KSnMoF6 (P3) by r2SCAN+U → V/N 16 A^3/atom
WNi₅Pt₆ (Immm, No. 71) by r²SCAN → V/N 13 A^3/atom
K2Y2PaSe6 (C2/m) by r2SCAN+rVV10 → V/N 31 A^3/atom
CoMn₃N₄ (I4̄2m, No. 121) by r²SCAN → V/N 11 A^3/atom
Hf₂NbFe₈Al (R3m, No. 160) by r²SCAN → V/N 14 A^3/atom
La₂I₅Cl (Pm, No. 6) by r2SCAN+rVV10 → V/N 38 A^3/atom
Fr₅RbH₆ (C2/m, No. 12) by r2SCAN+rVV10 → V/N 32 A^3/atom
Ba₂Pd₅Ga₃ (Ibam, No. 72) by r²SCAN → V/N 21 A^3/atom